Simulation summary

With harmonic transition-state theory on r²SCAN+rVV10//rev-vdW-DF2, we obtain for the reaction Rh(EtCp)(CO)2* → Rh(EtCp)(CO)* + CO* on Rh(111) precovered with 10.2 H per nm² (cell cross-section 1.57 nm^2) (remark: the same calculation in rev-vdW-DF2 missed its lab check on clean surfaces' barriers; the slab's lower magnetic state isn't used; may be too fast, as any rise to the separated fragments isn't counted) a log10 of the forward rate constant in s⁻¹ (200 °C) of 13.0, a log10 of the forward rate constant in s⁻¹ (300 °C) of 13.1, a log10 of the forward rate constant in s⁻¹ (400 °C) of 13.1 and a log10 of the reaction probability per collision from the gas (300 °C, if the layer doesn't block it) of 0.0.

With harmonic transition-state theory on RPBE//rev-vdW-DF2, we obtain for the reaction Ir(EtCp)(chd)* → Ir(cyclo[CH2CHCHCHCHCH])(EtCp)* + H* on Ir(111) precovered with 5.6 CO per nm² (1.61 nm² cell, chd: 1,3-cyclohexadiene) (remark: may be too fast, as any rise to the separated fragments isn't counted; the reactant is unbound in this method, so this means little) a log10 of the forward rate constant in s⁻¹ (200 °C) of 6.3, a log10 of the forward rate constant in s⁻¹ (300 °C) of 7.4 and a log10 of the forward rate constant in s⁻¹ (400 °C) of 8.2.

With harmonic transition-state theory on optB88-vdW//rev-vdW-DF2, we obtain for *MoO2F2 → *MoO2F + *F on CO*-precovered Mo(110), 10.7 CO* nm⁻² (cell cross-section 1.12 nm^2) (remark: the same calculation in rev-vdW-DF2 missed its lab check on clean surfaces' barriers; the barrier may be too high, as the path starts above the reactants' lowest state; the layer rearranges into a higher form than its reference, and a lower one may exist; may be too fast, as any rise to the separated fragments isn't counted) a log10 of the forward rate constant in s⁻¹ (200 °C) of -2.0, a log10 of the forward rate constant in s⁻¹ (300 °C) of 0.5 and a log10 of the forward rate constant in s⁻¹ (400 °C) of 2.2.